Computed values

| compound | system | theory | Hirshfeld partial charge on magnesium [e] | Hirshfeld partial charge on oxygen [e] | Hirshfeld atomic spin population of magnesium | Hirshfeld atomic spin population of oxygen |
|---|---|---|---|---|---|---|
| gaseous MgO⁻ | doublet, anion of: magnesium monoxide | ωB97X-D3(BJ) | -0.20 | -0.80 | 0.67 | 0.33 |